Simulation summary

Q: What does HSE06 give for a titanium–hydrogen defect pair (Ti_Hf–Hᵢ) in ferroelectric orthorhombic hafnium oxide (charge -3, spin 1, about C1 symmetry, nucleus: Hf with 7 O at 2.04 to 2.28 Å, 3.51 Å from the atom with the most spin) (remark: hardly checked against measurements for such a metal; the electron may be partly the host's own; the isotropic part lacks core polarization)?
A: The isotropic ¹⁷⁷Hf hyperfine coupling a is 2.29 MHz and the axial ¹⁷⁷Hf hyperfine coupling b (A∥ = a + 2b) is 0.13 MHz.